Simulation summary

| Formula | Case | Functional | Remark | Result |
|---|---|---|---|---|
| bare Ru(0001) slab | (cyclopentadienyl)tris(dimethylamido)hafnium adsorbed on a full inhibitor layer of pyridine (bound by pyridine → pyridine*; 2.5 per nm²), 1.57 nm² cell | transition-state theory on rev-vdW-DF2//r2SCAN+rVV10 | not checked against measurements; with estimated vibrations | Arrhenius activation energy of molecular desorption at 250 °C 0.70 eV; base-10 logarithm of the rate constant for desorption of the intact molecule in s⁻¹ at 150 °C 10.8; base-10 logarithm of the rate constant for desorption of the intact molecule in s⁻¹ at 250 °C 12.4 |
| amorphous SiO2 with 4.1 OH per nm² | (benzene)(1,3-cyclohexadiene)ruthenium adsorbed on a full inhibitor layer of (dimethylamino)trimethylsilane (bound by SiMe3(NMe2) + H* → SiC3H9* + C2H7N; 2.8 per nm²), less one molecule per cell,, 1.45 nm² cell | transition-state theory on ωB97M-V//r2SCAN+rVV10 | not checked against measurements; one patch of a glass that a learned potential made; the slab has a lower form; with estimated vibrations | Arrhenius activation energy of molecular desorption at 250 °C 0.71 eV; base-10 logarithm of the rate constant for desorption of the intact molecule in s⁻¹ at 150 °C 9.5; base-10 logarithm of the rate constant for desorption of the intact molecule in s⁻¹ at 250 °C 11.1; base-10 logarithm of the rate constant for desorption of the intact molecule in s⁻¹ at 350 °C 12.2 |
| a-Si3N4 slab terminated by NH2 (4.3 nm⁻²) and NH (4.3 nm⁻²) | H2 adsorbed on a full inhibitor layer of benzotriazole (bound by benzotriazole + NH2* → C6H4N3* + NH3; 3.4 per nm²), 1.16 nm² cell | transition-state theory on rev-vdW-DF2//r2SCAN+rVV10 | r2SCAN+rVV10 missed its lab check on layers' densities and losses; one patch of a glass that a learned potential made; the slab has a lower form | Arrhenius activation energy of molecular desorption at 250 °C 0.05 eV; base-10 logarithm of the rate constant for desorption of the intact molecule in s⁻¹ at 150 °C 12.2; base-10 logarithm of the rate constant for desorption of the intact molecule in s⁻¹ at 250 °C 12.4; base-10 logarithm of the rate constant for desorption of the intact molecule in s⁻¹ at 350 °C 12.4; base-10 logarithm of the rate constant for desorption of the intact molecule in s⁻¹ at 450 °C 12.5 |
| amorphous HfO2 with 6.7 OH/nm² | dichlorobis(cyclopentadienyl)hafnium adsorbed on a full inhibitor layer of acetic acid (bound by AcOH + OH* → C2H3O2* + H2O; 6.7 per nm²), 1.19 nm² cell | transition-state theory on rev-vdW-DF2//r2SCAN+rVV10 | not checked against measurements; one patch of a glass that a learned potential made; with estimated vibrations | Arrhenius activation energy of molecular desorption at 250 °C 0.72 eV; base-10 logarithm of the rate constant for desorption of the intact molecule in s⁻¹ at 150 °C 9.1; base-10 logarithm of the rate constant for desorption of the intact molecule in s⁻¹ at 250 °C 10.7; base-10 logarithm of the rate constant for desorption of the intact molecule in s⁻¹ at 350 °C 11.8 |
| amorphous Al2O3 with 7.2 OH per nm² | bis(ethylcyclopentadienyl)ruthenium adsorbed on a full inhibitor layer of acetylacetone (enol) (bound by Hacac + OH* → C5H7O2* + H2O; 3.6 per nm²), 1.11 nm² cell | transition-state theory on r2SCAN+rVV10 | not checked against measurements; crowded by its periodic images; one patch of a glass that a learned potential made; the slab has a lower form; with estimated vibrations | Arrhenius activation energy of molecular desorption at 250 °C 0.60 eV; log10(A_des / s⁻¹) for molecular desorption at 250 °C 18.2; base-10 logarithm of the rate constant for desorption of the intact molecule in s⁻¹ at 150 °C 11.1; base-10 logarithm of the rate constant for desorption of the intact molecule in s⁻¹ at 250 °C 12.5 |
| bare Mo(110) slab | MoCl5 adsorbed on a full inhibitor layer of butylphosphonic acid (bound by BuPO3H2 → PC4H10O3* + ½ H2; 5.9 per nm²), 1.54 nm² cell | transition-state theory on optB88-vdW//r2SCAN+rVV10 | not checked against measurements; each molecule is taken to wait as the bound ion; the adsorbed precursor is ionized, so this holds only at about one per cell; with estimated vibrations | Arrhenius activation energy of molecular desorption at 400 °C 1.38 eV; base-10 logarithm of the rate constant for desorption of the intact molecule in s⁻¹ at 250 °C 3.5; base-10 logarithm of the rate constant for desorption of the intact molecule in s⁻¹ at 400 °C 6.5; base-10 logarithm of the rate constant for desorption of the intact molecule in s⁻¹ at 550 °C 8.4 |
| bare W(110) slab | tetrakis(tert-butoxo)hafnium adsorbed, 1.48 nm² cell | transition-state theory on r2SCAN+rVV10 | - | Arrhenius activation energy of molecular desorption at 250 °C 3.45 eV; log10(A_des / s⁻¹) for molecular desorption at 250 °C 24.3; base-10 logarithm of the rate constant for desorption of the intact molecule in s⁻¹ at 150 °C -16.8; base-10 logarithm of the rate constant for desorption of the intact molecule in s⁻¹ at 250 °C -8.9; base-10 logarithm of the rate constant for desorption of the intact molecule in s⁻¹ at 350 °C -3.6; base-10 logarithm of the rate constant for desorption of the intact molecule in s⁻¹ at 450 °C 0.2 |
| bare Pt(111) slab | bis(cyclopentadienyl)dihydridomolybdenum adsorbed, 1.07 nm² cell | transition-state theory on rev-vdW-DF2//r2SCAN+rVV10 | this method missed its lab check on desorption; its electronic state is in doubt; the adsorbed molecule has a nearly broken bond | Arrhenius activation energy of molecular desorption at 250 °C 2.80 eV; base-10 logarithm of the rate constant for desorption of the intact molecule in s⁻¹ at 150 °C -14.3; base-10 logarithm of the rate constant for desorption of the intact molecule in s⁻¹ at 250 °C -7.9; base-10 logarithm of the rate constant for desorption of the intact molecule in s⁻¹ at 350 °C -3.6; base-10 logarithm of the rate constant for desorption of the intact molecule in s⁻¹ at 450 °C -0.5 |
| bare (100) face of TiN | tricarbonyl(1,3-cyclohexadiene)ruthenium adsorbed on a full inhibitor layer of acetic acid (bound by AcOH → C2H3O2* + ½ H2; 5.6 per nm²), less one molecule per cell,, 1.78 nm² cell | transition-state theory on rev-vdW-DF2//r2SCAN+rVV10 | not checked against measurements; with estimated vibrations | Arrhenius activation energy of molecular desorption at 250 °C 1.03 eV; base-10 logarithm of the rate constant for desorption of the intact molecule in s⁻¹ at 150 °C 7.5; base-10 logarithm of the rate constant for desorption of the intact molecule in s⁻¹ at 250 °C 9.9; base-10 logarithm of the rate constant for desorption of the intact molecule in s⁻¹ at 350 °C 11.4 |
| hydroxylated monoclinic ZrO2(-111), with 4.5 bridging OH per nm² | tetrakis(tert-butoxo)hafnium adsorbed, 1.33 nm² cell | transition-state theory on r2SCAN+rVV10 | not checked against measurements; includes a rearrangement of the surface | Arrhenius activation energy of molecular desorption at 250 °C 2.54 eV; log10(A_des / s⁻¹) for molecular desorption at 250 °C 24.6; base-10 logarithm of the rate constant for desorption of the intact molecule in s⁻¹ at 150 °C -5.6; base-10 logarithm of the rate constant for desorption of the intact molecule in s⁻¹ at 250 °C 0.2; base-10 logarithm of the rate constant for desorption of the intact molecule in s⁻¹ at 350 °C 4.1; base-10 logarithm of the rate constant for desorption of the intact molecule in s⁻¹ at 450 °C 6.9 |